GeSiC2 (space group P-6m2), -0.75% biaxial strain in the (0001) plane by PBE+D3(BJ) → volume 14.3 Å³ per atom
ordered GeS$_{0.5}$Se$_{0.5}$, 2D form, isotropic in-plane strain of +0.5% by rev-vdW-DF2 → ionization potential 4.83 eV
InO$_{6}$ScZn$_{3}$ (space group R3m, #160) by MACE-MPA-0 (machine-learned potential) (remark: without LO-TO splitting) → highest zone-center phonon frequency 609 cm⁻¹
ordered Sn$_{0.5}$Ge$_{0.5}$Pb$_{4}$ (space group R3m, #160) by PBE → volume 41.1 Å³ per atom